crystal  space group  case  theory  remark  result
Si₂Se  -  two-dimensional crystal  optPBE-vdW  -  calculated gap between filled and empty levels 0.161 eV
Al₆C₃N₂  No. 166  Fe(Al) defect (next to 3 C), site fraction 1/24  DFT (LDA)  doubtful: the moment doesn't fit the electron count, so bands are partly filled on this k-mesh  calculated gap between filled and empty levels 0.000 eV
Pb₂As₃O₆Br  No. 11  Sn(As) defect (site 1 of 3), site fraction 1/12  r2SCAN0  -  calculated gap between filled and empty levels 2.586 eV; net spin moment of the cell 1 μB; largest spin moment on one atom 0.374 μB
Sn2PtS3Se3  P3m1  I substituting for Se (site 1 of 3), 1 in 12  r2SCAN+D3(BJ)-ATM  -  calculated gap between filled and empty levels 0.000 eV